| crystal | symmetry | case | functional | result |
|---|---|---|---|---|
| rhombohedral K3SbTe3 | R3m, no. 160 | - | DFT-PBEsol | formation energy -0.71 eV per atom |
| orthorhombic TaNbP2 | Pmm2, no. 25 | +1.5% isotropic strain within the (010) plane | DFT-PBEsol | lowest optical phonon at the zone centre (negative if imaginary) 82.35 cm⁻¹ |